PBE gives AuSn3 (space group Pm-3m) a Drude plasma energy (mean over directions) of 7.676 eV and a resistivity times mean free path, ρλ (mean over directions) of 10.03 10⁻¹⁶ Ω m².